Task: estimate the r2SCAN+rVV10 with HSE06 band edges result for the tetragonal Ba$_3$SiO$_5$(112)/orthorhombic InS(100) heterointerface.
Answer: valence band offset of Ba$_3$SiO$_5$ with respect to InS 1.32 eV and conduction band offset of Ba$_3$SiO$_5$ with respect to InS 4.37 eV

Q: What does r2SCAN with HSE06 band edges give for F-terminated diamond(001) covered by C$_{49}$-TiSi$_2$ (remark: this method failed its lab check)?
A: The n-type Schottky barrier height is 0.66 eV and the p-type Schottky barrier height is 4.64 eV.

Task: estimate the r2SCAN meta-GGA result for Be on InAlP2(001).
Answer: energy per unit interface area 1.43 J/m2

Task: estimate the r2SCAN+rVV10 with HSE06 band edges result for cubic Ir(110) on a cubic BAs(110) substrate (remark: this method failed a lab check: a barrier's change between two metals on one substrate).
Answer: n-type Schottky barrier height 1.25 eV and p-type Schottky barrier height 0.50 eV